DFT results

CaAg2Zn2 (I4/mmm) by DFT (r2SCAN) -> reflectance at 450 nm 80 %, reflectance at 550 nm 83 %, reflectance at 633 nm 83 %, reflectance at 650 nm 83 %
Sc4Co2CuZn (R-3m) by DFT (r2SCAN) -> reflectance at 450 nm 40 %, reflectance at 550 nm 47 %, reflectance at 633 nm 52 %, reflectance at 650 nm 51 %
Ti2TaFe3 (P4/mmm) by DFT (r2SCAN) -> reflectance at 450 nm 54 %, reflectance at 550 nm 54 %, reflectance at 633 nm 56 %, reflectance at 650 nm 56 %
Y6NiSe3S2 (C2/m) by DFT (r2SCAN) -> reflectance at 450 nm 23 %, reflectance at 550 nm 27 %, reflectance at 633 nm 31 %, reflectance at 650 nm 33 %
BaMgAg2In (I-4m2) by DFT (r2SCAN) -> reflectance at 450 nm 54 %, reflectance at 550 nm 63 %, reflectance at 633 nm 75 %, reflectance at 650 nm 76 %
Ho3Pt4 (R-3) by DFT (r2SCAN) -> reflectance at 450 nm 49 %, reflectance at 550 nm 56 %, reflectance at 633 nm 55 %, reflectance at 650 nm 56 %
Sc3CSb (Pm-3m) by DFT (r2SCAN) -> reflectance at 450 nm 30 %, reflectance at 550 nm 35 %, reflectance at 633 nm 36 %, reflectance at 650 nm 38 %
Pd2PtGe (P4/mmm) by DFT (r2SCAN) -> reflectance at 450 nm 65 %, reflectance at 550 nm 67 %, reflectance at 633 nm 66 %, reflectance at 650 nm 64 %
Y6Ge2PS3 (C2/m) by DFT (r2SCAN) -> reflectance at 450 nm 31 %, reflectance at 550 nm 32 %, reflectance at 633 nm 35 %, reflectance at 650 nm 35 %
La3AgGa2 (P4/mmm) by DFT (r2SCAN) -> reflectance at 450 nm 57 %, reflectance at 550 nm 62 %, reflectance at 633 nm 62 %, reflectance at 650 nm 62 %
Ta2MoSi6 (C222) by DFT (r2SCAN) -> reflectance at 450 nm 53 %, reflectance at 550 nm 50 %, reflectance at 633 nm 51 %, reflectance at 650 nm 51 %
TaPd5Al4 (P4/mmm) by DFT (r2SCAN) -> reflectance at 450 nm 29 %, reflectance at 550 nm 51 %, reflectance at 633 nm 65 %, reflectance at 650 nm 65 %